HSE06 hybrid DFT gives hydrogen interstitial close to the amorphous ZrO2/amorphous Al2O3 interface (d = 2.7 Å from interface 1 into a-Al2O3, bonding: 1 O (q = +1), 1 Al (q = -1)) (remark: one site in one model; a metastable level; this method missed its lab check; includes rebonding) a vertical transition level relative to the a-ZrO2 valence band maximum, q = 0 → -1 of 4.82 eV, a lattice relaxation energy following the vertical 0 → -1 transition of 2.44 eV, a vertical transition level relative to the a-ZrO2 valence band maximum, q = -1 → 0 of 0.39 eV, a lattice relaxation energy following the vertical -1 → 0 transition of 1.98 eV and a total mass-weighted displacement, 0/-1 of 10.0 amu^½ Å.